Computed values

Formula & Symmetry & Functional & Remark & Transverse speed of sound in a polycrystal [km/s] & Elastic Debye temperature [K] \\
\hline
GaInB$_{2}$As$_{4}$ & P1, #1 & GGA-PBEsol & doubtful: it relaxed to a cell whose proportions differ from the given one's by over 8% & 3.184 & 395.9 \\
Pt$_{3}$IrEu$_{2}$ & R$\bar{3}$m, #166 & MACE-MPA-0 (machine-learned potential) & - & 1.890 & 234.4 \\